Computed values

At the r²SCAN shifted to the HSE06 gap level, orthorhombic NiSeSi (Pca2_1) shows an index of refraction for a-polarized light (589 nm) of 5.43, a refractive index at 589 nm for light polarized along b of 6.00 and a refractive index along the c axis at 589 nm of 5.36.
At the r²SCAN+U+rVV10 shifted to the HSE06 gap level, Tl3Fe2Cl9 (P-3m1) shows a no(589 nm) of 2.31 and a refractive index along the c axis at 589 nm of 2.28.